Simulation summary

Magnesium-site calcium (site 2 of 2) in magnesium cadmium zinc oxide (Mg<sub>6</sub>CdZnO<sub>8</sub>) (space group Cmmm, #65) (1 in 12) was studied in DFT (r2SCAN) (remark: doubtful), where its energy of substitution equals 0.26 eV. Within DFT-PBEsol, an Al<sub>3</sub>As<sub>2</sub>Sb(10-10) slab (space group P6<sub>3</sub>mc, #186) (10.7 Å film) is found to have a specific surface energy of 0.59 J/m2. A neutral gallium vacancy in GaPOS<sub>3</sub> (space group P1, #1) (36-atom cell, from the pure elements) was studied in hybrid DFT (HSE06), where its formation enthalpy equals 4.87 eV. Within N12, a neutral antimony interstitial in CdSnAsSb (space group I2<sub>1</sub>2<sub>1</sub>2<sub>1</sub>, #24) (32-atom cell, from the pure elements) (remark: doubtful: it includes the strain energy of another functional's geometry) is found to have a formation enthalpy of 2.18 eV. Within DFT-PBEsol, aluminum indium oxide (AlIn<sub>3</sub>O<sub>4</sub>) (space group Amm2, #38) is found to have a volume per atom of 16.7 Å³/atom. Iron-site palladium in lithium lanthanum iron oxide (LiLa<sub>2</sub>FeO<sub>6</sub>) (space group R-3, #148) (1 in 4) was studied in EV93 (remark: not the ground state), where its theoretical widest band gap in the vicinity of the Fermi level equals 0.871 eV and its theoretical energy gap between occupied and unoccupied states equals 0.000 eV. InSbO<sub>2</sub> (space group R-3m, #166) was studied in DFT-PBEsol (remark: doubtful), where its average DOS within approximately ±0.4 eV of the Fermi level equals 0.174 states/eV per atom. Within DFT (r2SCAN), niobium rhodium arsenide (NbRhAs) (space group Pnma, #62) is found to have a K<sub>0</sub> of 216 GPa. A neutral niobium vacancy in niobium zinc silicide (Nb<sub>4</sub>ZnSi) (space group P4/mcc, #124) (24-atom cell, from the pure elements) was studied in r2SCAN+D3(BJ), where its formation enthalpy equals 3.65 eV. Sn<sub>2</sub>PtS<sub>2</sub>Se<sub>4</sub> (space group Cm, #8) was studied in DFT (LDA), where its theoretical E<sub>gap</sub> equals 0.57 eV. The (110) surface of Mg-Sc-Zr compound MgScZr<sub>2</sub> (space group P4mm, #99) (8.9 Å film) was studied in r2SCAN+SOC, where its average DOS within approximately ±0.2 eV of the Fermi level equals 1.396 states/eV per atom. Within TASK, Te substituting for Cl (site 2 of 3) in Na4AgCl5 (space group C2/m) (1 in 15) is found to have a theoretical widest band gap in the vicinity of the Fermi level of 2.977 eV and a theoretical energy gap between occupied and unoccupied states of 1.032 eV. Pb substituting for Al in β1-Cu3Al (space group Fm-3m) (1 in 8) was studied in hybrid DFT (HSE06) (remark: doubtful: it includes the strain energy of another functional's geometry), where its energy of substitution equals 1.71 eV. Within hybrid DFT (HSE06), a neutral Ag vacancy (next to 6 Ag, 5 Au and 1 Pt) in PtAu3Ag4 (space group P-1) (32-atom cell) is found to have an average DOS within approximately ±0.4 eV of the Fermi level of 0.272 states/eV per atom. A neutral fluorine vacancy (site 2 of 3) in a sheet of MgV<sub>2</sub>O<sub>2</sub>F<sub>8</sub> (26-atom cell) was studied in SOGGA, where its E<sub>vac</sub> − E<sub>VBM</sub> equals 6.21 eV. the Ru-Rh-Al compound Ru<sub>3</sub>RhAl<sub>8</sub> (space group C2/m, #12) was studied in vdW-DF-C09, where its average DOS within approximately ±0.4 eV of the Fermi level equals 0.339 states/eV per atom.